{"compound": "Ca4Rh3H12", "space_group": "Im-3m", "method": "r2SCAN meta-GGA", "r2SCAN plasma frequency [eV]": 4.77, "300 K resistivity of 8-nm-wide square nanowires calculated with the r²SCAN functional [μΩ·cm]": 9.4, "ρ_ph(77 K) from Ziman's formula with r2SCAN [μΩ·cm]": 0.28, "relative temperature coefficient of the electron-phonon resistivity, d(ln ρ)/dT, at 300 K [% per K]": 0.676, "τ_Drude (300 K, r2SCAN) [fs]": 57.1, "resistivity anisotropy ρ_max/ρ_min (r2SCAN)": 1}
{"compound": "LiPd", "space_group": "No. 187", "method": "r2SCAN meta-GGA", "r2SCAN plasma frequency [eV]": 6.26, "300 K resistivity of 8-nm-wide square nanowires calculated with the r²SCAN functional [μΩ·cm]": 7.8, "ρ_ph(77 K) from Ziman's formula with r2SCAN [μΩ·cm]": 0.47, "phonon-limited temperature coefficient of resistivity α (r2SCAN, 300 K) [% per K]": 0.37, "τ_Drude (300 K, r2SCAN) [fs]": 41.5, "ratio of the resistivity along the least conductive direction to that along the most conductive": 4.23}
{"compound": "Zr6NiTe2", "space_group": "P-62m", "method": "r2SCAN meta-GGA", "r2SCAN plasma frequency [eV]": 2.82, "300 K resistivity of 8-nm-wide square nanowires calculated with the r²SCAN functional [μΩ·cm]": 20.7, "ρ_ph(77 K) from Ziman's formula with r2SCAN [μΩ·cm]": 6.85, "phonon-limited temperature coefficient of resistivity α (r2SCAN, 300 K) [% per K]": 0.361, "τ_Drude (300 K, r2SCAN) [fs]": 13.9, "resistivity anisotropy ρ_max/ρ_min (r2SCAN)": 17.51}
{"compound": "YMgIn", "space_group": "No. 189", "method": "r2SCAN meta-GGA", "r2SCAN plasma frequency [eV]": 1.69, "ρ_ph(77 K) from Ziman's formula with r2SCAN [μΩ·cm]": 6.28, "phonon-limited temperature coefficient of resistivity α (r2SCAN, 300 K) [% per K]": 0.35, "τ_Drude (300 K, r2SCAN) [fs]": 48.1, "resistivity anisotropy ρ_max/ρ_min (r2SCAN)": 2.82, "phonon-limited resistivity at 300 K along the most conductive direction (r2SCAN) [μΩ·cm]": 20.27}
{"compound": "LiPtBi2", "space_group": "P-3m1", "method": "r2SCAN meta-GGA", "r2SCAN plasma frequency [eV]": 5.27, "300 K resistivity of 8-nm-wide square nanowires calculated with the r²SCAN functional [μΩ·cm]": 29.8, "ρ_ph(77 K) from Ziman's formula with r2SCAN [μΩ·cm]": 3.46, "phonon-limited temperature coefficient of resistivity α (r2SCAN, 300 K) [% per K]": 0.347, "τ_Drude (300 K, r2SCAN) [fs]": 10.7, "ratio of the resistivity along the least conductive direction to that along the most conductive": 2.30}
{"compound": "BaPd2P2", "space_group": "No. 123", "method": "r2SCAN meta-GGA", "r2SCAN plasma frequency [eV]": 4.47, "300 K resistivity of 8-nm-wide square nanowires calculated with the r²SCAN functional [μΩ·cm]": 27.9, "ρ_ph(77 K) from Ziman's formula with r2SCAN [μΩ·cm]": 2.81, "phonon-limited temperature coefficient of resistivity α (r2SCAN, 300 K) [% per K]": 0.37, "τ_Drude (300 K, r2SCAN) [fs]": 14.0, "resistivity anisotropy ρ_max/ρ_min (r2SCAN)": 2.58}
{"compound": "MgAl2Si2", "space_group": "No. 164", "method": "r2SCAN meta-GGA", "r2SCAN plasma frequency [eV]": 1.84, "ρ_ph(77 K) from Ziman's formula with r2SCAN [μΩ·cm]": 9.87, "relative temperature coefficient of the electron-phonon resistivity, d(ln ρ)/dT, at 300 K [% per K]": 0.38, "τ_Drude (300 K, r2SCAN) [fs]": 20.2, "resistivity anisotropy ρ_max/ρ_min (r2SCAN)": 1.32, "phonon-limited resistivity at 300 K along the most conductive direction (r2SCAN) [μΩ·cm]": 59.49}
{"compound": "ZrSiTe", "space_group": "No. 129", "method": "r2SCAN meta-GGA", "r2SCAN plasma frequency [eV]": 3.50, "300 K resistivity of 8-nm-wide square nanowires calculated with the r²SCAN functional [μΩ·cm]": 34.9, "ρ_ph(77 K) from Ziman's formula with r2SCAN [μΩ·cm]": 2.03, "phonon-limited temperature coefficient of resistivity α (r2SCAN, 300 K) [% per K]": 0.39, "τ_Drude (300 K, r2SCAN) [fs]": 21.1, "ratio of the resistivity along the least conductive direction to that along the most conductive": 12.77}
{"compound": "HfCu2P2", "space_group": "No. 164", "method": "r2SCAN meta-GGA", "r2SCAN plasma frequency [eV]": 2.58, "ρ_ph(77 K) from Ziman's formula with r2SCAN [μΩ·cm]": 3.52, "phonon-limited temperature coefficient of resistivity α (r2SCAN, 300 K) [% per K]": 0.38, "τ_Drude (300 K, r2SCAN) [fs]": 29.2, "resistivity anisotropy ρ_max/ρ_min (r2SCAN)": 1.55, "phonon-limited resistivity at 300 K along the most conductive direction (r2SCAN) [μΩ·cm]": 19.14}
{"compound": "BaPd2Bi2", "space_group": "No. 11", "method": "r2SCAN meta-GGA", "r2SCAN plasma frequency [eV]": 3.95, "300 K resistivity of 8-nm-wide square nanowires calculated with the r²SCAN functional [μΩ·cm]": 46.1, "ρ_ph(77 K) from Ziman's formula with r2SCAN [μΩ·cm]": 8.62, "phonon-limited temperature coefficient of resistivity α (r2SCAN, 300 K) [% per K]": 0.341, "τ_Drude (300 K, r2SCAN) [fs]": 8.1, "ratio of the resistivity along the least conductive direction to that along the most conductive": 3.60}
{"compound": "TiNi2ZnAl4", "space_group": "No. 139", "method": "r2SCAN meta-GGA", "r2SCAN plasma frequency [eV]": 3.86, "300 K resistivity of 8-nm-wide square nanowires calculated with the r²SCAN functional [μΩ·cm]": 28.4, "ρ_ph(77 K) from Ziman's formula with r2SCAN [μΩ·cm]": 1.85, "relative temperature coefficient of the electron-phonon resistivity, d(ln ρ)/dT, at 300 K [% per K]": 0.40, "τ_Drude (300 K, r2SCAN) [fs]": 17.8, "resistivity anisotropy ρ_max/ρ_min (r2SCAN)": 1.49}
{"compound": "CsRu2P2", "space_group": "No. 139", "method": "r2SCAN meta-GGA", "r2SCAN plasma frequency [eV]": 3.15, "300 K resistivity of 8-nm-wide square nanowires calculated with the r²SCAN functional [μΩ·cm]": 29.0, "ρ_ph(77 K) from Ziman's formula with r2SCAN [μΩ·cm]": 2.44, "phonon-limited temperature coefficient of resistivity α (r2SCAN, 300 K) [% per K]": 0.40, "electron mean free time in the Drude model at 300 K [fs]": 21.8, "resistivity anisotropy ρ_max/ρ_min (r2SCAN)": 12.91}
{"compound": "Sc3AlO", "space_group": "No. 221", "method": "r2SCAN meta-GGA", "r2SCAN plasma frequency [eV]": 3.73, "300 K resistivity of 8-nm-wide square nanowires calculated with the r²SCAN functional [μΩ·cm]": 50.1, "ρ_ph(77 K) from Ziman's resistivity formula [μΩ·cm]": 3.10, "phonon-limited temperature coefficient of resistivity α (r2SCAN, 300 K) [% per K]": 0.40, "τ_Drude (300 K, r2SCAN) [fs]": 11.2, "resistivity anisotropy ρ_max/ρ_min (r2SCAN)": 1}
{"compound": "PbNbSe2", "space_group": "No. 194", "method": "r2SCAN meta-GGA", "r2SCAN plasma frequency [eV]": 4.22, "300 K resistivity of 8-nm-wide square nanowires calculated with the r²SCAN functional [μΩ·cm]": 48.5, "ρ_ph(77 K) from Ziman's formula with r2SCAN [μΩ·cm]": 9.38, "phonon-limited temperature coefficient of resistivity α (r2SCAN, 300 K) [% per K]": 0.35, "τ_Drude (300 K, r2SCAN) [fs]": 6.0, "resistivity anisotropy ρ_max/ρ_min (r2SCAN)": 2.77}
{"compound": "Sc2NS", "space_group": "No. 194", "method": "r2SCAN meta-GGA", "r2SCAN plasma frequency [eV]": 3.85, "300 K resistivity of 8-nm-wide square nanowires calculated with the r²SCAN functional [μΩ·cm]": 27.9, "ρ_ph(77 K) from Ziman's formula with r2SCAN [μΩ·cm]": 1.38, "relative temperature coefficient of the electron-phonon resistivity, d(ln ρ)/dT, at 300 K [% per K]": 0.45, "τ_Drude (300 K, r2SCAN) [fs]": 12.1, "resistivity anisotropy ρ_max/ρ_min (r2SCAN)": 8.29}
{"compound": "cubic perovskite CaPdH3", "method": "r2SCAN meta-GGA", "r2SCAN plasma frequency [eV]": 5.76, "300 K resistivity of 8-nm-wide square nanowires calculated with the r²SCAN functional [μΩ·cm]": 8.5, "ρ_ph(77 K) from Ziman's formula with r2SCAN [μΩ·cm]": 0.17, "phonon-limited temperature coefficient of resistivity α (r2SCAN, 300 K) [% per K]": 0.78, "τ_Drude (300 K, r2SCAN) [fs]": 34.4, "resistivity anisotropy ρ_max/ρ_min (r2SCAN)": 1}
{"compound": "ThPtSi", "space_group": "No. 109", "method": "r2SCAN meta-GGA", "r2SCAN plasma frequency [eV]": 3.02, "300 K resistivity of 8-nm-wide square nanowires calculated with the r²SCAN functional [μΩ·cm]": 104.2, "ρ_ph(77 K) from Ziman's formula with r2SCAN [μΩ·cm]": 21.69, "phonon-limited temperature coefficient of resistivity α (r2SCAN, 300 K) [% per K]": 0.35, "τ_Drude (300 K, r2SCAN) [fs]": 4.9, "ratio of the resistivity along the least conductive direction to that along the most conductive": 2.46}
{"compound": "ScTiB4", "space_group": "P6/mmm", "method": "r2SCAN meta-GGA", "r2SCAN plasma frequency [eV]": 5.33, "300 K resistivity of 8-nm-wide square nanowires calculated with the r²SCAN functional [μΩ·cm]": 18.1, "ρ_ph(77 K) from Ziman's formula with r2SCAN [μΩ·cm]": 0.16, "phonon-limited temperature coefficient of resistivity α (r2SCAN, 300 K) [% per K]": 0.56, "τ_Drude (300 K, r2SCAN) [fs]": 24.2, "resistivity anisotropy ρ_max/ρ_min (r2SCAN)": 1.18}
{"compound": "Li2PdAl", "space_group": "No. 216", "method": "r2SCAN meta-GGA", "r2SCAN plasma frequency [eV]": 7.62, "300 K resistivity of 8-nm-wide square nanowires calculated with the r²SCAN functional [μΩ·cm]": 18.9, "ρ_ph(77 K) from Ziman's formula with r2SCAN [μΩ·cm]": 1.05, "phonon-limited temperature coefficient of resistivity α (r2SCAN, 300 K) [% per K]": 0.39, "τ_Drude (300 K, r2SCAN) [fs]": 11.0, "resistivity anisotropy ρ_max/ρ_min (r2SCAN)": 1}
{"compound": "PtHg4", "space_group": "No. 229", "method": "r2SCAN meta-GGA", "r2SCAN plasma frequency [eV]": 3.32, "ρ_ph(77 K) from Ziman's formula with r2SCAN [μΩ·cm]": 4.79, "phonon-limited temperature coefficient of resistivity α (r2SCAN, 300 K) [% per K]": 0.339, "τ_Drude (300 K, r2SCAN) [fs]": 21.5, "resistivity anisotropy ρ_max/ρ_min (r2SCAN)": 1, "phonon-limited resistivity at 300 K along the most conductive direction (r2SCAN) [μΩ·cm]": 20.66}
{"compound": "Li2IrSi3", "space_group": "No. 194", "method": "r2SCAN meta-GGA", "r2SCAN plasma frequency [eV]": 4.22, "ρ_ph(77 K) from Ziman's formula with r2SCAN [μΩ·cm]": 3.50, "phonon-limited temperature coefficient of resistivity α (r2SCAN, 300 K) [% per K]": 0.40, "τ_Drude (300 K, r2SCAN) [fs]": 8.5, "ratio of the resistivity along the least conductive direction to that along the most conductive": 1.92, "ρ_ph(300 K) along the most conductive axis [μΩ·cm]": 22.03}
{"compound": "rock-salt YP", "space_group": "No. 225", "method": "r2SCAN meta-GGA", "r2SCAN plasma frequency [eV]": 1.69, "300 K resistivity of 8-nm-wide square nanowires calculated with the r²SCAN functional [μΩ·cm]": 131.8, "ρ_ph(77 K) from Ziman's formula with r2SCAN [μΩ·cm]": 2.62, "phonon-limited temperature coefficient of resistivity α (r2SCAN, 300 K) [% per K]": 0.41, "τ_Drude (300 K, r2SCAN) [fs]": 49.6, "resistivity anisotropy ρ_max/ρ_min (r2SCAN)": 1}
{"compound": "CaNiAl9", "space_group": "No. 194", "method": "r2SCAN meta-GGA", "r2SCAN plasma frequency [eV]": 4.75, "300 K resistivity of 8-nm-wide square nanowires calculated with the r²SCAN functional [μΩ·cm]": 29.0, "ρ_ph(77 K) from Ziman's formula with r2SCAN [μΩ·cm]": 2.15, "phonon-limited temperature coefficient of resistivity α (r2SCAN, 300 K) [% per K]": 0.383, "τ_Drude (300 K, r2SCAN) [fs]": 13.3, "ratio of the resistivity along the least conductive direction to that along the most conductive": 1.21}
{"compound": "Zr2ZnH2", "space_group": "No. 139", "method": "r2SCAN meta-GGA", "r2SCAN plasma frequency [eV]": 3.16, "300 K resistivity of 8-nm-wide square nanowires calculated with the r²SCAN functional [μΩ·cm]": 60.2, "ρ_ph(77 K) from Ziman's formula with r2SCAN [μΩ·cm]": 7.33, "phonon-limited temperature coefficient of resistivity α (r2SCAN, 300 K) [% per K]": 0.364, "electron mean free time in the Drude model at 300 K [fs]": 11.2, "resistivity anisotropy ρ_max/ρ_min (r2SCAN)": 1.27}